First-principles data

We ran PBEsol ΔSCF on r²SCAN+rVV10 geometries on a surface O atom (bonded to Si, and to Hf of the adsorbate; 0.5 Å below the adsorbate-free surface's top heavy atom; one of 3 alike) beside the adsorbed product of the step O-H* + (O)2Hf(C5H5)(NMe2)* → (O)3Hf(C5H5)* + HNMe2 (earlier: HfCp(NMe2)3 binds at O-H and loses NMe2 as HNMe2, then the grafted group loses NMe2 as HNMe2 to another O-H) on amorphous SiO₂ bearing 4.1 OH groups per square nanometer (coverage 0.69 per nm²) (remark: its lab check passed, but had no case like this; one small patch, and a learned potential made the glass; the surface is metastable, as it has a lower form; the product may have lower forms) and found that its O 1s binding energy (referenced to the vacuum level of the adsorbate-free surface, calibrated to one measured line) is 537.13 eV and its binding energy offset of the oxygen 1s photoemission peak from the substrate's own peak is -1.03 eV.